Compound; Case; Method; Remark; Initial-state O 1s binding-energy shift (relative to its element's mean in the defect-free film) [eV]; Initial-state O 1s binding-energy shift (relative to the same atom without the defect) [eV]
amorphous InGaZnO4; "O atom (bonded to 2 In and 2 Ga; 2.43 Å from the defect) at interstitial H (charge +1; as a hydroxyl; nearest metals Zn at 2.2 Å, Ga at 2.3 Å, In at 2.4 Å, In at 2.6 Å and Zn at 2.7 Å)"; DFT (r2SCAN); "not checked against measurements; a learned potential made the glass; without the cell's charged background, about 0.2 eV higher per unit of positive charge; with the core hole its sign may differ"; 0.68; 0.06